Computed values

An O atom (bonded to 4 In; 2.94 Å from the defect) at interstitial H (charge -1; as H on metal; nearest metals In at 1.9 Å, In at 1.9 Å, In at 2.7 Å, In at 2.7 Å and In at 3.4 Å) in In$_2$O$_3$ (amorphous) was studied in HSE06 on r2SCAN geometries (remark: such values missed their lab check; a learned potential made the glass; usually not the lowest form at this charge; includes a lasting rearrangement of the glass; the sign means little, as η is near 1), where its ¹⁷O quadrupole coupling C_Q (eQV_zz/h) equals 1.94 MHz.

Within scalar-relativistic r2SCAN, an isolated Mg⁰–Si⁰ atom pair (lowest electronic state found, spin-unrestricted) is found to have a N$_α$ − N$_β$ at R = 0.6 Å of 0.00, a N$_α$ − N$_β$ at R = 0.7 Å of 0.00, a N$_α$ − N$_β$ at R = 0.8 Å of 2, a N$_α$ − N$_β$ at R = 0.9 Å of 2, a N$_α$ − N$_β$ at R = 1 Å of 2 and a N$_α$ − N$_β$ at R = 1.1 Å of 2.

Within r2SCAN+rVV10, tetragonal (P42/nmc) HfO2 with Ti on 6.25% of the cation sites (clamped to the polar phase's (001) plane at 0% biaxial strain, in its own lowest orientation, one quasi-random Hf30Ti2O64 cell) (remark: the tetragonal cell is distorted, and is tetragonal only on average) is found to have a V/N$_{cation}$ of 33.08 Å³ and a σ$_∥$ (mean in-plane stress, tensile positive) of -0.8 GPa.

the gas-phase dissociation MoCp2F2 → MoCpF2 + Cp was studied in B2GP-PLYP-D3(BJ)//ωB97X-D3(BJ) (remark: not checked against measurements; a ground state's spin is unsure), where its bond strength (BDE, 0 K) equals 2.92 eV.